First-principles data

Q: What does DFT-HSE06 give for H on the O site (6-fold site) in tetragonal BaNb4O6 (barium niobium oxide) (P4/mmm, tetragonal) (1 out of 24)?
A: The substitution energy E_sub is 3.89 eV.

Q: What does SCAN+rVV10 give for Pt on the In site in monoclinic indium disilicate (C2/m, monoclinic) (1 out of 6) (remark: doubtful: it includes the strain energy of another functional's geometry)?
A: The substitution energy E_sub is 5.10 eV.

Q: What does DFT-r2SCAN give for Ge on the Al site in cubic ordered Zr3In0.5Al0.5 (Pm-3, cubic) (1 out of 4)?
A: The substitution energy E_sub is -0.41 eV.

Task: estimate the r²SCAN+D3(BJ) result for Si on the Ga site (site 1 of 2) in tetragonal Ga4Al2P3As3 (P-4m2, tetragonal) (1 out of 16) (remark: doubtful: it includes the strain energy of another functional's geometry).
Answer: substitution energy E_sub 1.63 eV

Task: estimate the DFT (LDA) result for B on the Si site in rhombohedral chromium silicon telluride (R-3, rhombohedral) (1 out of 6) (remark: doubtful: it includes the strain energy of another functional's geometry).
Answer: substitution energy E_sub 0.53 eV

Q: What does DFT-HSE06 give for Bi substituting for Sn in ScPt9Sn2 (P4/mmm) (1 in 4) (remark: doubtful: it includes the strain energy of another functional's geometry)?
A: The substitution energy E_sub is 1.51 eV.

Task: estimate the SevenNet-l3i5 (machine-learned potential) result for Ag on the Ru site in TiSi2-type RuAl2 (1 out of 8).
Answer: substitution energy E_sub 2.26 eV

Q: What does PET-OMAD-S (machine-learned potential) give for Si on the Al site in cubic W-Al compound WAl12 (Im-3, cubic) (1 out of 24)?
A: The substitution energy E_sub is 0.06 eV.